Computed values

compound, symmetry, case, functional, remark, result
h-boron nitride, -, "Si_B–O_N pair, at the measured lattice, charge 0, atom: Si with 2 N at 1.75 Å and 1 O at 1.91 Å, part of the defect", HSE06 ΔSCF on r2SCAN geometries, such values missed their lab check; the frozen core may make Si's shifts 10 to 20% too large, Si 2p core-level binding energy shift relative to substitutional Si on the B site in charge state +1 -2.58 eV
orthorhombic Hf0.5Zr0.5O2(100) slab supported on non-crystalline SiO2, -, Si atom (bonded to 4 O at 1.58 to 1.78 Å; 2.6 Å from the defect's centre; 4.9 Å into the amorphous SiO2 from the interface) at an O vacancy (charge +2; 3.0 Å into the amorphous SiO2 from the interface) in a stack, HSE06 ΔSCF, atoms' shifts narrowly missed their lab check; one small model of the interface; the alloy is an ordered stand-in; the frozen core made Si's shifts 12% too large in test molecules, ΔE_B(Si 2p) referenced to the average line position inside the a-SiO2 layer without the defect 2.05 eV
SiO2 layer on the (110) surface of silicon, -, Si atom (bonded to 1 O at 1.66 Å and 3 Si at 2.34 to 2.40 Å; 5.3 Å from the defect's centre; 0.7 Å into the Si from the interface) at interstitial H (charge +1; 0.1 Å into the amorphous SiO2 from the interface) in a stack, HSE06 ΔSCF, atoms' shifts narrowly missed their lab check; one small model of the interface; the frozen core made Si's shifts 12% too large in test molecules, Si 2p CLS vs. the average BE inside defect-free Si 1.27 eV
diamond cubic silicon, -, "Sb_Si–Pt_Si pair, charge +1, atom: Si with 1 Pt at 2.34 Å and 3 Si at 2.35 to 2.38 Å, 2.3 Å from the defect", PBEsol ΔSCF on r2SCAN geometries, "such values missed their lab check; one k-point can split like atoms by about 0.3 eV; the frozen core may make Si's shifts 10 to 20% too large; less sure, as charge may have moved towards the hole", Si 2p core-level shift relative to the perfect crystal 0.39 eV
Hf0.5Zr0.5O2/SiO2/Si(001), -, Si atom (bonded to 3 O at 1.62 to 1.65 Å and 1 Si at 2.42 Å; 1.6 Å from the defect's centre; 2.6 Å into the amorphous SiO2 from the Si/SiO2 interface at the channel's lower face) at an O vacancy (charge 0; 2.3 Å into the amorphous SiO2 from the SiO2/Hf0.5Zr0.5O2 interface nearest the channel's lower face) in a stack, HSE06 ΔSCF, atoms' shifts narrowly missed their lab check; one small model of the interface; includes a wider rearrangement of the stack; the frozen core made Si's shifts 12% too large in test molecules; includes this model's interface dipole, Si 2p CLS vs. the average BE inside defect-free Si 2.94 eV
fully strained Si0.5Ge0.5 epilayer on (001)-oriented silicon, -, Si atom (bonded to 3 Si at 2.34 to 2.48 Å; 2.0 Å from the defect's centre; 7.7 Å into the Si0.5Ge0.5 from the other interface) at a Ge vacancy (charge 0; 7.8 Å into the Si0.5Ge0.5 from the interface) in a stack, PBEsol ΔSCF on HSE06 geometries, atoms' shifts narrowly missed their lab check; one small model of the interface; the frozen core made Si's shifts 12% too large in test molecules, "Si 2p binding energy shift with respect to the same atom without the defect -0.07 eV; Si 2p ΔBE, initial-state part (with defect minus without, same atom) 0.32 eV; final-state component of the Si 2p CLS vs. the same atom in the defect-free cell -0.39 eV"
m-HfO2(001)/a-SiO2 heterostructure, -, Si atom (bonded to 4 O at 1.62 to 1.67 Å; 5.1 Å from the defect's centre; 0.6 Å into the amorphous SiO2 from the interface) at interstitial H (charge +1; 0.6 Å into the amorphous SiO2 from the interface) in a stack, r2SCAN ΔSCF on HSE06 geometries, atoms' shifts narrowly missed their lab check; one small model of the interface; the frozen core made Si's shifts 12% too large in test molecules, Si 2p binding energy shift with respect to the same atom without the defect 0.29 eV
Si4O5N2 layer on the (001) surface of silicon, -, Si atom (bonded to 2 O at 1.64 to 1.65 Å and 2 Si at 2.28 to 2.32 Å; bonded to the added O; 1.2 Å into the Si from the interface) at interstitial O (charge 0; 0.5 Å into the Si from the interface) in a stack, r2SCAN ΔSCF on HSE06 geometries, atoms' shifts narrowly missed their lab check; one small model of the interface; the frozen core made Si's shifts 12% too large in test molecules, Si 2p binding energy shift with respect to the same atom without the defect 0.71 eV
4H-SiC with a nitrided SiO2 dielectric on its polar faces, -, Si atom (bonded to 4 C at 1.85 to 1.93 Å; 1.8 Å from the defect's centre; 1.4 Å into the 4H-SiC from the interface at the C face (000-1) of 4H-SiC) at a C dangling bond (backed by three Si) (charge 0; spin moment 1 μB; 1.0 Å into the 4H-SiC from the interface at the C face (000-1) of 4H-SiC) in a stack, r2SCAN ΔSCF on HSE06 geometries, atoms' shifts narrowly missed their lab check; one small model of the interface; the mean of any spin-split line; the frozen core made Si's shifts 12% too large in test molecules, Si 2p binding energy shift with respect to the same atom without the defect -0.06 eV
SiO2 on GaN(1-100), -, Si atom (bonded to 3 O at 1.61 to 1.63 Å and 1 Si at 2.41 Å; 1.2 Å from the defect's centre; 4.6 Å into the amorphous SiO2 from the interface) at an O vacancy (charge 0; 4.3 Å into the amorphous SiO2 from the interface) in a stack, PBEsol ΔSCF on HSE06 geometries, atoms' shifts narrowly missed their lab check; one small model of the interface; the frozen core made Si's shifts 12% too large in test molecules, "Si 2p binding energy shift with respect to the same atom without the defect -0.68 eV; Si 2p ΔBE, initial-state part (with defect minus without, same atom) -0.22 eV; final-state component of the Si 2p CLS vs. the same atom in the defect-free cell -0.46 eV"
polar-oriented Al0.25Ga0.75N with Si3N4 overlayers, -, Si atom (bonded to 3 N at 1.71 to 1.75 Å; 1.8 Å from the defect's centre; 1.6 Å into the amorphous Si3N4 from the interface at the metal face (0001) of Al0.25Ga0.75N) at an N vacancy (charge +1; 1.2 Å into the amorphous Si3N4 from the interface at the metal face (0001) of Al0.25Ga0.75N) in a stack, HSE06 ΔSCF, atoms' shifts narrowly missed their lab check; one small model of the interface; the frozen core made Si's shifts 12% too large in test molecules, ΔE_B(Si 2p) referenced to the average line position inside the a-Si3N4 layer without the defect 0.03 eV
HfO2/SiO2/Si(001), -, Si atom (bonded to 4 O at 1.60 to 1.63 Å; bonded to the added O; 1.7 Å into the amorphous SiO2 from the SiO2/HfO2 interface nearest the channel's upper face) at interstitial O (charge -2; 3.1 Å into the amorphous SiO2 from the SiO2/HfO2 interface nearest the channel's upper face) in a stack, HSE06 ΔSCF, atoms' shifts narrowly missed their lab check; one small model of the interface; includes a wider rearrangement of the stack; atoms move off their sites; the frozen core made Si's shifts 12% too large in test molecules, Si 2p binding energy shift with respect to the same atom without the defect -0.63 eV
SiO2 on Si0.75Ge0.25(001) biaxially strained to the Si lattice constant, -, Si atom (bonded to 3 Si at 2.34 to 2.35 Å and 1 Ge at 2.41 Å; 2.4 Å from the defect's centre; 7.5 Å into the Si0.75Ge0.25 from the interface) at interstitial H (charge -1; 8.7 Å into the Si0.75Ge0.25 from the interface) in a stack, r2SCAN ΔSCF on HSE06 geometries, atoms' shifts narrowly missed their lab check; one small model of the interface; the alloy is an ordered stand-in; the frozen core made Si's shifts 12% too large in test molecules, shift in the silicon 2p core-electron binding energy from its mean inside the pristine Si0.75Ge0.25 -0.40 eV
HfO2/SiO2 on (001) Si0.5Ge0.5 coherently strained to silicon, -, Si atom (bonded to 3 Ge at 2.36 to 2.38 Å and 1 Si at 2.38 Å; 5.5 Å from the defect's centre; 6.0 Å into the Si0.5Ge0.5 from the Si0.5Ge0.5/SiO2 interface at the channel's upper face) at interstitial H (charge +1; 8.1 Å into the Si0.5Ge0.5 from the Si0.5Ge0.5/SiO2 interface at the channel's lower face) in a stack, PBEsol ΔSCF on HSE06 geometries, atoms' shifts narrowly missed their lab check; one small model of the interface; the alloy is an ordered stand-in; includes a wider rearrangement of the stack; atoms move off their sites; the frozen core made Si's shifts 12% too large in test molecules, "shift in the silicon 2p core-electron binding energy from its mean inside the pristine Si0.5Ge0.5 0.15 eV; initial-state (IS) core-level shift ΔE_IS of Si 2p, with the mean binding energy inside the defect-free Si0.5Ge0.5 taken as zero 0.16 eV; screening part of ΔBE(Si 2p) vs. avg. BE inside defect-free Si0.5Ge0.5 -0.01 eV"
4H-SiC, P63mc, "C on Si's site next to F on C's site, 4H polytype, charge -1, on the C site with 4 Si at 1.88 to 1.90 Å and the Si site with 4 C at 1.89 to 1.90 Å, atom: Si with 1 F at 1.62 Å and 3 C at 1.83 to 1.86 Å, 1.6 Å from the defect", HSE06 ΔSCF on r2SCAN geometries, such values missed their lab check; the frozen core may make Si's shifts 10 to 20% too large, Si 2p binding energy shift with respect to the corresponding site in the pristine bulk 0.41 eV; Si 2p core-level binding energy shift relative to the average over Si sites in the perfect crystal 0.39 eV
a-Al2O3-coated a-SiO2, -, Si atom (bonded to 1 H at 1.48 Å and 4 O at 1.70 to 1.78 Å; bonded to the added H; 4.1 Å into the amorphous SiO2 from the interface) at interstitial H (charge -1; 4.5 Å into the amorphous SiO2 from the interface) in a stack, PBEsol ΔSCF on HSE06 geometries, atoms' shifts narrowly missed their lab check; one small model of the interface; the frozen core made Si's shifts 12% too large in test molecules, "ΔE_B(Si 2p) referenced to the average line position inside the a-SiO2 layer without the defect -2.34 eV; Si 2p ΔBE (initial-state part, ref. mean BE inside a-SiO2 without the defect) -2.05 eV; final-state shift ΔE_FS(Si 2p) vs. the mean line inside a-SiO2 without the defect -0.29 eV"
a-SiO2-coated a-InGaZnO4, -, Si atom (bonded to 4 O at 1.58 to 1.68 Å; 3.3 Å from the defect's centre; 0.3 Å into the amorphous SiO2 from the interface) at an O vacancy (charge +2; 3.2 Å into the amorphous SiO2 from the interface) in a stack, r2SCAN ΔSCF on HSE06 geometries, atoms' shifts narrowly missed their lab check; one small model of the interface; includes a wider rearrangement of the stack; atoms move off their sites; the frozen core made Si's shifts 12% too large in test molecules, Si 2p binding energy shift with respect to the same atom without the defect 0.86 eV
monoclinic ZrO2, P21/c, "Ga on Zr's site next to Si on Zr's site, charge -1, atom: Si with 4 O at 1.65 to 1.68 Å, part of the defect", HSE06 ΔSCF on r2SCAN geometries, such values missed their lab check; the frozen core may make Si's shifts 10 to 20% too large, Si 2p core-level binding energy shift relative to substitutional Si on the Zr site in charge state 0 -0.61 eV